Within DFT (PBEsol), a (10-10)-oriented Au$_{7}$In$_{6}$Sb$_{2}$ surface (#164) (7.9 Å thick) is found to have a calculated VBM–CBM gap of 0.0 eV.
The neutral Ba vacancy (site 1 of 2) in KBa$_{2}$TlI$_{6}$ (#146) (supercell size: 30 atoms) was studied in DSH (remark: doubtful: a hybrid seldom loses a moment, so this one has probably kept a false state from its start), where its calculated widest band gap in the vicinity of the Fermi level equals 3.655 eV, its calculated HOMO-LUMO gap equals 1.573 eV, its total spin magnetic moment of the cell equals 0.000 μ_B and its maximum local spin moment equals 0.283 μ_B.